Computed values

rev-vdW-DF2//r2SCAN+rVV10 gives GeCl2 adsorbed on α-cristobalite SiO2(101) with 4.9 single silanols per nm² (coverage 0.61 per nm², intact) (remark: the same calculation in r2SCAN+rVV10 missed its lab check) an adsorption energy (negative if bound) of -0.83 eV.
RPBE-D3//r2SCAN+rVV10 predicts that SiH3(NiPr2) adsorbed on Si(111), with one H on each top Si atom (coverage 0.87 per nm², intact) (remark: not checked against measurements) has an adsorption energy (negative if bound) of -0.39 eV.